DFT results

According to DD-PBE0 on HSE06 geometries, a Mg–Si defect pair (Mg_{Si}–Si_{C}) in 4H-SiC (4H polytype, charge +1, spin 1/2, on the hexagonal site of Si and the quasi-cubic site of C, about Cs symmetry, nucleus: C with 4 Si at 1.86 to 1.90 Å, 3.44 Å from the atom with the most spin, mean of 2 alike) (remark: this charge is never the stable one) has an isotropic ¹³C hyperfine coupling constant of 6.43 MHz, a b(¹³C) (where A∥ = a + 2b) of 2.42 MHz and a net unpaired spin inside the atomic Voronoi polyhedron of 0.021 electrons.